{"compound": "AuCu3", "space_group": "Pmm2", "method": "HSE06", "theoretical band gap [eV]": 0.00, "measured": "AuCu3 (Fm-3m): band gap 0 eV (a metal, no gap)"}
{"compound": "MgZn5S6", "space_group": "C222", "system": "ε_[001] = -3%, uniaxial", "method": "PBEsol", "theoretical band gap [eV]": 2.18}